Compound; Space group; Theory; ρλ [10⁻¹⁶ Ω m²]; Product of bulk resistivity and mean free path along the most favourable axis [10⁻¹⁶ Ω m²]; (ρλ)_max (worst axis) [10⁻¹⁶ Ω m²]; Current spin polarization P (majority minus minority) [%]
In4Bi3; I-43d; r²SCAN+rVV10; 17.8; 17.8; 17.8; 0.00
A15 Nb3Si; Pm-3n; DFT (r2SCAN); 9.5; 9.5; 9.5; 0.00
PtTe6; R-3; r²SCAN+rVV10; 14.4; 14.0; 14.6; 0.00
Li3Pd4Be16Al; P-43m; DFT (r2SCAN); 20.1; 20.1; 20.1; 0.00
Cu11Zn4GeSe16; R3m; DFT (r2SCAN); 31.3; 26.2; 51.3; 0.00
Cs2Au3; Immm; r²SCAN+rVV10; 33.8; 24.1; 147.2; 0.00
LiMnAu; P4/nmm; DFT (r2SCAN); 15.2; 10.9; 67.9; 0.00
Ba4PbBi2SnO12; R-3; DFT (r2SCAN); 42.7; 39.3; 51.5; 0.00